Simulation summary

Compound  Space group  Method  Remark  Result
CoMnSi2  P4/mmm  HSE06  -  electronic density of states near the Fermi level (within about 0.4 eV) 0.160 states/eV per atom
AuCa2Pd  Immm  r2SCAN  -  electronic density of states near the Fermi level (within about 0.4 eV) 0.435 states/eV per atom
GaLaPd  Imm2  r2SCAN  -  electronic density of states near the Fermi level (within about 0.4 eV) 0.618 states/eV per atom; Drude ħω_p (rms average over x, y and z) 3.703 eV; bulk resistivity × MFP, directional mean 17.53 10⁻¹⁶ Ω m²
L12 CrPd3  -  optB86b-vdW  -  electronic density of states near the Fermi level (within about 0.4 eV) 1.182 states/eV per atom; largest on-site spin moment 3.112 Bohr magnetons
WCo3Al2  P4/mmm  PBEsol  -  electronic density of states near the Fermi level (within about 0.4 eV) 0.537 states/eV per atom
SrSnAs  P21/m  HSE06  -  electronic density of states near the Fermi level (within about 0.4 eV) 0.324 states/eV per atom
ordered CdNSe1.5S1.5  P1  TASK  -  electronic density of states near the Fermi level (within about 0.4 eV) 0.167 states/eV per atom
Pt3Zn  Fmmm  r2SCAN  -  electronic density of states near the Fermi level (within about 0.4 eV) 0.941 states/eV per atom
C3MoN3Nb5  P3m1  LDA  -  electronic density of states near the Fermi level (within about 0.4 eV) 0.369 states/eV per atom
Nb3V2  Fmmm  HSE12  doubtful: it relaxed to a cell whose proportions differ from the given one's by over 8%  electronic density of states near the Fermi level (within about 0.4 eV) 0.964 states/eV per atom
trigonal barium disilicide  -  rev-vdW-DF2  -  electronic density of states near the Fermi level (within about 0.4 eV) 0.251 states/eV per atom
Al4Fe4GaZn3  Imm2  PBEsol  doubtful: the average over energy may be far from the value at the Fermi level itself, and can even change the other way  electronic density of states near the Fermi level (within about 0.4 eV) 0.800 states/eV per atom